Calculated properties

Co4Ni [Immm, no. 71] (+1.6% biaxial strain in the (100) plane, other dimensions held) was studied in BEEF-vdW, where its density of electronic states g(E) within roughly 0.2 eV on either side of the Fermi level equals 1.198 states/eV per atom, its spin polarization around the Fermi energy equals -76.11 %, its largest on-site spin moment equals 1.751 Bohr magnetons, its strain energy per atom equals 7.559 meV per atom and its ⟨σ∥⟩ (tension positive) equals 6.824 GPa.